Relaxed structures from a DFT study of interstitial Zn at the As core of the 90° Shockley partial in AlAs (F-43m)

They can include metastable forms and reference structures, such as a clean host or a free molecule. Learned potentials proposed many of the starting structures, and made any amorphous part.

The defect in the dipole's cell (Al288As288Zn, charge +2), relaxed in r2SCAN:
577
Lattice="19.6482 -19.728 0.0167 22.0094 19.728 -0.0284 0 0 16.0645" pbc="T T T"
As 20.445 -16.861 0.021
Al 22.739 -16.027 0.023
As 15.689 -13.565 0.015
As 22.631 -13.569 0.011
Al 18.014 -12.74 0.015
As 10.986 -10.291 0.024
As 17.973 -10.276 0.006
Al 29.485 -6.26 0.006
Al 8.615 -6.142 0.018
As 29.502 -3.823 -0.005
As 8.534 -3.673 0.021
As 36.265 -3.746 0.009
Al 3.827 -2.874 0.018
Al 1.14 0.414 0.025
As 35.492 2.832 0.002
Al 30.65 3.581 0.03
Al 37.828 3.703 -0.001
As 30.657 6.072 0.028
As 16.735 6.206 -0.005
As 23.629 6.167 -0.011
Al 32.99 6.946 0.001
Al 19.041 7.011 -0.011
Al 25.964 6.975 -0.005
As 26 9.44 -0.004
As 19.059 9.462 -0.003
Al 14.45 10.262 0.017
Al 21.364 10.285 -0.009
Al 28.328 10.261 0.009
As 21.325 12.743 -0.008
As 28.306 12.732 -0.004
Al 16.711 13.529 -0.002
Al 23.635 13.561 -0.011
As 23.526 16.02 -0.017
Al 18.894 16.838 -0.015
Al 31.768 -2.973 0.125
As 3.478 -0.424 0.086
Al 7.998 0.428 0.064
As 14.417 12.711 0.055
As 31.432 -0.55 0.2
Al 14.059 0.644 0.155
Zn 33.171 0.441 1.489
Al 11.516 0.649 1.527
As 12.244 -3.613 1.869
Al 24.333 0.42 1.914
As 10.962 2.987 1.935
As 16.994 -16.85 2.034
Al 19.306 -16.022 2.032
As 19.18 -13.564 2.022
As 26.069 -13.519 1.992
Al 14.497 -12.772 2.028
Al 21.487 -12.743 2.018
As 14.474 -10.291 2.016
As 21.44 -10.286 2.01
As 28.339 -10.257 1.989
Al 16.81 -9.46 2.016
Al 23.743 -9.459 2.007
Al 30.655 -9.491 1.999
Al 9.821 -9.431 2.033
As 30.648 -7.058 1.998
As 16.844 -6.988 2.014
As 23.754 -7.006 2.001
As 9.833 -6.934 2.023
Al 19.181 -6.171 2.006
Al 26.059 -6.208 1.996
Al 12.18 -6.105 1.957
As 26.116 -3.753 1.991
As 5.045 -3.68 2.032
As 19.307 -3.705 2.005
Al 28.417 -2.994 1.999
Al 35.162 -2.95 2.043
Al 14.666 -2.857 1.972
Al 21.645 -2.867 1.989
As 28.513 -0.521 1.993
As 35.201 -0.501 2.031
As 15.174 -0.427 2.036
As 21.978 -0.415 1.969
Al 17.488 0.429 1.991
Al 39.387 0.429 2.002
As 4.238 2.865 2.009
As 17.746 2.88 1.993
As 24.685 2.865 1.978
Al 34.307 3.594 2.046
Al 20.061 3.714 1.991
Al 27.061 3.654 1.981
Al 6.489 3.765 1.973
Al 13.234 3.835 1.993
As 27.137 6.125 1.996
As 34.16 6.074 2.01
As 20.167 6.17 1.996
As 13.292 6.258 1.997
Al 29.485 6.925 2.032
Al 8.708 7.035 1.955
Al 15.602 7.02 2.003
Al 22.482 7.001 1.995
As 29.512 9.416 2.015
As 15.606 9.461 2.015
As 22.518 9.461 1.999
Al 17.906 10.275 2.004
Al 24.838 10.283 2.001
As 17.866 12.727 2.006
As 24.815 12.748 2
Al 20.162 13.556 2.001
Al 27.136 13.58 2.004
As 20.051 16.013 1.995
Al 22.343 16.845 1.992
As 22.055 19.303 2.004
Al 32.919 -6.189 2.08
Al 7.365 -2.805 2.061
Al 4.679 0.424 2.064
As 31.809 2.69 2.102
As 32.864 -3.716 2.165
As 7.073 -0.348 2.184
Al 30.711 0.37 2.399
As 11.809 -0.425 3.729
Al 11.172 -2.814 3.932
As 20.459 -16.858 4.042
Al 22.756 -16.027 4.039
As 15.701 -13.553 4.035
As 22.636 -13.572 4.027
Al 18.024 -12.735 4.03
Al 24.927 -12.739 4.017
As 10.986 -10.3 4.034
As 17.98 -10.275 4.022
As 24.881 -10.29 4.011
Al 20.299 -9.459 4.018
Al 27.181 -9.488 4
Al 13.312 -9.429 4.017
As 27.172 -7.052 4.002
As 20.324 -6.998 4.012
As 13.33 -6.936 3.994
Al 29.488 -6.335 4.005
Al 22.636 -6.171 4.009
Al 15.685 -6.142 4.017
Al 8.678 -6.042 4.034
As 29.474 -3.919 3.984
As 36.303 -3.753 4.045
As 15.782 -3.665 4.019
As 22.741 -3.712 4.004
As 8.708 -3.519 4.041
Al 3.811 -2.88 4.032
Al 18.164 -2.866 4.007
Al 25.054 -2.894 4.003
As 3.507 -0.422 4.041
As 18.513 -0.414 4.037
As 25.269 -0.434 3.999
As 38.35 -0.414 4.047
Al 1.177 0.42 4.026
Al 14.076 0.432 4.036
Al 20.869 0.426 3.997
Al 27.547 0.413 3.981
As 28.21 2.812 4.019
As 14.325 2.887 3.967
As 21.186 2.876 3.996
As 7.562 3.012 4.007
Al 16.625 3.717 3.997
Al 23.525 3.708 3.986
Al 37.849 3.722 4.019
Al 9.84 3.825 3.975
As 16.717 6.169 4.006
As 23.638 6.17 3.997
As 9.856 6.258 3.958
Al 32.991 6.935 4.026
Al 12.151 7.048 3.999
Al 19.025 6.991 4.003
Al 25.971 6.989 3.997
As 19.05 9.445 4.007
As 12.15 9.479 4.004
As 26.018 9.461 4.003
Al 14.456 10.263 4.019
Al 21.356 10.275 4.007
Al 28.351 10.295 4.012
As 14.434 12.707 4.042
As 21.32 12.733 4.008
As 28.358 12.786 4.006
Al 16.727 13.524 4.024
Al 23.629 13.555 4.006
As 23.516 16.014 4.003
Al 18.92 16.848 4.016
Al 36.058 0.468 4.053
As 35.521 2.878 4.061
Al 30.65 3.556 4.148
As 30.655 6.049 4.052
Al 31.678 -3.006 4.208
Al 8.048 0.618 4.285
As 31.126 -0.594 4.735
Al 10.371 0.646 5.38
As 28.835 -0.633 5.775
As 34.865 -0.463 5.942
As 10.977 2.965 5.938
As 19.18 -13.562 6.042
As 26.066 -13.519 6.04
Al 14.523 -12.728 6.042
Al 21.489 -12.743 6.036
As 14.49 -10.26 6.024
As 21.442 -10.284 6.027
As 28.337 -10.262 6.011
Al 23.746 -9.458 6.017
Al 30.645 -9.484 6.031
Al 9.823 -9.43 6.04
Al 16.822 -9.447 6.027
As 16.853 -6.982 6.016
As 23.761 -7.006 6.015
As 30.639 -7.05 6.033
As 9.835 -6.934 6.038
Al 19.186 -6.168 6.018
Al 26.07 -6.217 6.013
Al 12.18 -6.098 6.02
As 26.134 -3.767 6.008
As 5.02 -3.712 6.032
As 19.305 -3.706 6.01
As 12.239 -3.602 6.019
Al 28.446 -3.054 5.986
Al 21.64 -2.87 6.013
Al 35.143 -2.928 6.03
Al 7.329 -2.831 6.036
As 21.945 -0.417 6.018
Al 17.378 0.431 6.05
Al 24.255 0.446 6.014
Al 39.446 0.436 6.04
As 4.23 2.87 6.041
As 17.727 2.875 6.009
As 24.659 2.886 6.004
Al 20.053 3.707 6.004
Al 27.023 3.702 6.001
Al 6.489 3.764 6.04
Al 13.248 3.775 5.959
As 13.29 6.212 5.991
As 20.162 6.165 6.01
As 27.124 6.161 6.012
As 34.204 6.161 6.035
Al 8.71 7.027 5.98
Al 15.591 7.01 6.01
Al 22.48 6.992 6.006
Al 29.475 6.95 6.039
As 29.509 9.434 6.021
As 15.601 9.455 6.024
As 22.514 9.452 6.013
Al 17.908 10.257 6.017
Al 24.835 10.27 6.012
As 17.878 12.704 6.021
As 24.805 12.732 6.013
Al 20.169 13.55 6.021
Al 27.124 13.557 6.01
As 20.067 16.008 6.022
Al 22.358 16.847 6.022
As 22.118 19.311 6.034
As 16.997 -16.848 6.063
Al 19.31 -16.019 6.054
Al 32.938 -6.263 6.077
As 32.905 -3.82 6.135
Al 14.643 -2.836 6.051
As 6.814 -0.42 6.143
As 14.988 -0.377 6.142
Al 4.525 0.414 6.097
Al 34.31 3.704 6.073
As 31.974 2.824 6.158
Al 32.618 0.442 6.413
As 10.361 -0.396 7.694
Al 10.858 -2.823 7.946
As 25.497 -0.417 7.93
Al 27.88 0.423 7.879
Al 35.973 0.386 7.936
Al 9.873 3.799 7.944
As 22.64 -13.561 8.046
Al 18.013 -12.737 8.049
Al 24.922 -12.695 8.034
As 17.975 -10.273 8.04
As 24.894 -10.248 8.028
Al 20.297 -9.454 8.035
Al 13.319 -9.446 8.035
Al 27.202 -9.448 8.018
As 13.357 -6.97 8.01
As 20.327 -6.99 8.029
As 27.22 -6.997 8.021
Al 15.704 -6.166 8.029
Al 22.646 -6.163 8.024
Al 29.531 -6.215 8.036
Al 8.615 -6.139 8.048
As 29.596 -3.752 8.025
As 36.282 -3.783 8.026
As 15.828 -3.702 8.022
As 22.765 -3.698 8.016
Al 18.187 -2.878 8.024
Al 25.087 -2.867 8.005
As 18.531 -0.429 8.018
As 38.292 -0.432 8.013
Al 20.85 0.433 8.014
As 7.639 2.885 8.022
As 21.177 2.881 8.016
As 28.23 2.857 7.982
As 14.351 3.038 8.01
Al 23.514 3.72 8.012
Al 37.821 3.707 8.042
Al 16.672 3.768 8.017
As 9.855 6.231 7.982
As 16.733 6.209 8.021
As 23.627 6.175 8.02
Al 12.157 7.009 8.001
Al 19.04 7.01 8.021
Al 25.961 6.984 8.025
Al 32.987 6.961 8.04
As 12.154 9.44 8.009
As 25.999 9.447 8.025
As 19.058 9.46 8.03
Al 14.455 10.243 8.039
Al 21.365 10.28 8.025
Al 28.329 10.263 8.032
As 21.328 12.737 8.03
As 28.307 12.734 8.023
Al 16.721 13.499 8.024
Al 23.638 13.556 8.027
As 23.534 16.015 8.029
Al 18.898 16.832 8.024
As 20.459 -16.857 8.065
Al 22.749 -16.02 8.061
As 15.688 -13.561 8.053
As 10.984 -10.279 8.056
As 8.535 -3.671 8.052
Al 3.833 -2.877 8.058
As 3.5 -0.426 8.138
Al 1.171 0.419 8.098
Al 8.002 0.428 8.096
As 35.495 2.827 8.062
Al 30.631 3.627 8.1
As 30.648 6.106 8.052
As 14.425 12.686 8.074
Al 31.916 -3.018 8.214
Al 14.058 0.644 8.187
As 32.477 -0.612 8.712
Al 11.515 0.647 9.561
As 34.753 -0.61 9.82
As 12.243 -3.609 9.902
As 28.792 -0.478 9.914
As 26.067 -13.522 10.025
As 14.472 -10.29 10.048
As 21.447 -10.279 10.041
As 28.332 -10.267 10.021
Al 16.808 -9.46 10.048
Al 30.646 -9.515 10.028
Al 23.751 -9.448 10.038
As 30.635 -7.087 10.029
As 16.845 -6.987 10.046
As 23.775 -6.992 10.03
Al 19.182 -6.169 10.038
Al 26.083 -6.185 10.024
Al 12.18 -6.1 9.989
As 19.308 -3.703 10.037
As 26.172 -3.724 10.01
Al 35.144 -3.04 10.048
Al 14.664 -2.855 10.007
Al 21.647 -2.863 10.02
Al 28.479 -2.939 10.016
As 21.982 -0.411 10.003
Al 17.48 0.434 10.029
Al 24.337 0.429 9.952
Al 39.34 0.425 10.04
As 4.244 2.864 10.045
As 17.743 2.885 10.026
As 24.677 2.876 10.009
As 10.962 2.985 9.967
Al 20.059 3.719 10.026
Al 27.048 3.676 10.016
Al 6.492 3.764 10.007
Al 13.234 3.832 10.025
As 27.133 6.143 10.028
As 34.149 6.072 10.037
As 20.166 6.174 10.031
As 13.292 6.255 10.029
Al 8.706 7.027 9.987
Al 15.603 7.014 10.035
Al 22.482 7.002 10.031
As 29.509 9.438 10.044
As 15.606 9.454 10.048
As 22.519 9.461 10.035
Al 17.905 10.27 10.04
Al 24.84 10.28 10.036
As 17.863 12.722 10.047
As 24.818 12.744 10.036
Al 20.159 13.55 10.037
Al 27.14 13.576 10.038
As 20.045 16.008 10.036
Al 22.337 16.845 10.03
As 22.021 19.301 10.046
As 16.998 -16.85 10.067
Al 19.309 -16.017 10.068
As 19.18 -13.56 10.055
Al 14.479 -12.772 10.058
Al 21.488 -12.738 10.051
Al 9.822 -9.42 10.065
As 9.834 -6.926 10.055
Al 32.927 -6.307 10.128
As 5.052 -3.685 10.069
Al 7.37 -2.807 10.095
As 15.168 -0.424 10.071
Al 4.697 0.425 10.107
As 31.758 2.779 10.143
Al 34.201 3.575 10.054
Al 29.478 6.955 10.062
As 32.886 -3.877 10.246
As 7.087 -0.35 10.221
Al 31.03 0.413 10.392
As 11.807 -0.424 11.765
Al 27.672 0.403 11.889
Al 24.925 -12.739 12.049
As 24.878 -10.291 12.043
Al 20.295 -9.461 12.048
Al 27.177 -9.491 12.033
Al 13.313 -9.423 12.048
As 27.169 -7.055 12.032
As 20.328 -6.999 12.04
As 13.332 -6.93 12.026
Al 29.485 -6.343 12.034
Al 22.642 -6.167 12.034
Al 15.687 -6.139 12.049
As 29.471 -3.927 12.006
As 22.758 -3.706 12.024
Al 18.166 -2.863 12.039
Al 25.075 -2.882 12.013
Al 11.173 -2.813 11.966
As 25.364 -0.426 11.988
As 38.123 -0.426 11.986
Al 1.173 0.418 12.048
Al 20.872 0.428 12.029
Al 35.733 0.403 11.988
As 28.202 2.827 12.039
As 14.324 2.889 12.002
As 21.186 2.878 12.03
As 35.464 2.851 12.043
As 7.563 3.01 12.041
Al 16.625 3.719 12.032
Al 23.526 3.709 12.023
Al 37.808 3.694 12.03
Al 9.841 3.82 12.009
As 16.716 6.171 12.042
As 23.639 6.171 12.033
As 9.854 6.252 11.989
Al 12.149 7.04 12.032
Al 19.024 6.993 12.039
Al 25.974 6.988 12.038
Al 32.989 6.95 12.047
As 19.048 9.447 12.046
As 12.146 9.468 12.036
As 26.02 9.46 12.041
Al 21.356 10.274 12.043
As 21.319 12.732 12.043
As 28.36 12.786 12.043
Al 23.629 13.552 12.04
As 23.516 16.011 12.035
Al 18.877 16.849 12.033
As 20.463 -16.858 12.071
Al 22.758 -16.026 12.071
As 15.681 -13.573 12.06
As 22.634 -13.571 12.058
Al 18.008 -12.746 12.059
As 10.987 -10.287 12.066
As 17.975 -10.283 12.052
Al 8.68 -6.041 12.07
As 36.267 -3.752 12.093
As 15.783 -3.662 12.052
As 8.71 -3.519 12.076
Al 3.811 -2.882 12.064
As 3.504 -0.425 12.07
As 18.515 -0.412 12.069
Al 14.074 0.433 12.071
Al 30.609 3.635 12.128
As 30.641 6.11 12.09
Al 14.459 10.23 12.066
Al 28.351 10.297 12.051
As 14.436 12.662 12.107
Al 16.712 13.519 12.063
Al 31.686 -3.045 12.23
Al 8.054 0.617 12.323
As 31.144 -0.626 12.662
Al 10.373 0.646 13.42
As 28.847 -0.644 13.753
As 28.331 -10.268 14.042
Al 23.739 -9.463 14.048
As 16.855 -6.983 14.046
As 23.753 -7.01 14.045
Al 19.189 -6.168 14.047
Al 26.06 -6.22 14.04
As 26.119 -3.769 14.028
As 19.313 -3.706 14.037
Al 28.432 -3.065 14.004
Al 21.65 -2.87 14.034
As 21.978 -0.419 14.031
Al 24.303 0.434 14.008
Al 39.353 0.422 13.976
As 17.729 2.875 14.043
As 24.665 2.878 14.035
As 10.979 2.966 13.974
Al 20.054 3.706 14.038
Al 27.028 3.684 14.033
Al 13.249 3.777 13.995
As 13.289 6.213 14.027
As 20.163 6.165 14.044
Al 8.708 7.022 14.011
Al 22.481 6.991 14.042
As 22.515 9.451 14.048
Al 24.836 10.268 14.048
As 24.806 12.73 14.046
Al 20.161 13.558 14.048
Al 27.125 13.556 14.045
As 20.048 16.018 14.038
Al 22.341 16.851 14.039
As 22.054 19.312 14.015
As 16.976 -16.856 14.066
Al 19.295 -16.028 14.074
As 19.17 -13.57 14.069
As 26.064 -13.523 14.072
Al 14.521 -12.73 14.067
Al 21.48 -12.748 14.066
As 14.491 -10.261 14.053
As 21.436 -10.29 14.058
Al 30.64 -9.491 14.062
Al 9.825 -9.431 14.076
Al 16.822 -9.449 14.057
As 30.623 -7.06 14.068
As 9.837 -6.935 14.073
Al 32.92 -6.27 14.119
Al 12.181 -6.098 14.053
As 5.021 -3.714 14.064
As 12.24 -3.602 14.053
Al 35.094 -2.921 14.084
Al 7.329 -2.832 14.07
Al 14.645 -2.836 14.084
As 34.788 -0.455 14.055
Al 4.524 0.413 14.122
Al 17.38 0.431 14.083
As 4.23 2.869 14.072
As 31.955 2.861 14.12
Al 34.29 3.703 14.068
Al 6.489 3.762 14.072
As 27.128 6.148 14.051
As 34.204 6.162 14.055
Al 15.592 7.006 14.051
Al 29.473 6.958 14.088
As 15.603 9.449 14.076
As 29.508 9.439 14.066
Al 17.904 10.265 14.055
As 17.869 12.716 14.063
As 32.867 -3.83 14.187
As 6.813 -0.421 14.175
As 14.989 -0.377 14.176
Al 32.506 0.466 14.345
As 10.357 -0.397 15.732
Al 27.902 0.385 15.892
Al 27.185 -9.47 16.05
As 13.358 -6.974 16.042
As 22.757 -3.703 16.046
Al 25.077 -2.873 16.032
Al 10.857 -2.825 15.98
As 18.544 -0.431 16.042
As 25.496 -0.427 15.953
As 38.347 -0.425 16.016
Al 20.869 0.426 16.031
Al 36.044 0.398 15.993
As 28.248 2.824 16.016
As 21.183 2.875 16.046
As 14.352 3.039 16.044
Al 23.521 3.71 16.044
Al 9.872 3.802 15.978
As 9.856 6.235 16.015
Al 12.157 7.016 16.036
As 12.153 9.449 16.043
Al 24.913 -12.706 16.065
As 24.879 -10.263 16.06
Al 13.32 -9.452 16.066
Al 20.294 -9.458 16.067
As 20.322 -6.994 16.06
As 27.181 -7.028 16.054
Al 15.705 -6.168 16.059
Al 22.639 -6.168 16.055
As 15.832 -3.703 16.052
Al 18.193 -2.88 16.051
As 7.639 2.887 16.054
Al 16.674 3.766 16.052
